{"formula": "theta-Al2O3(100) surface", "case": "d_slab = 17.4 Å", "xc": "MACE-MPA-0+D3(BJ) (machine-learned potential)", "specific surface energy [J m⁻²]": 1.0, "experiment": "Al2O3 (phase not stated): mean surface energy = 0.905 J/m² (face)"}
{"formula": "Li5VP2O9", "sg": "I4/mcm", "case": "neutral Li interstitial, 34-atom cell", "xc": "DFT (PBE)", "largest host-atom relaxation distance [Å]": 0.302}